DFT results

formula & symmetry & method & remark & highest phonon wavenumber at q = 0 (without LO–TO splitting) [cm⁻¹] \\
\hline
Mg$_2$Cd$_2$ZnSe$_5$ & I$\bar{4}$m2 & PBEsol & without LO-TO splitting & 322 \\
In$_2$GaP$_3$ & P3m1 & MACE-MPA-0 (machine-learned potential) & without LO-TO splitting & 344 \\